{"compound": "WMoS3Se", "space_group": "P3m1", "system": "Mo_W (q = 0) defect, 24-atom cell, from the pure elements", "method": "DFT-LDA", "remark": "doubtful: it includes the strain energy of another functional's geometry", "formation energy E_f [eV]": -0.21}
{"compound": "WMo2S2Se4", "space_group": "Cm", "system": "sheet, 1 layer", "method": "optB88-vdW", "calculated min. direct gap [eV]": 1.629}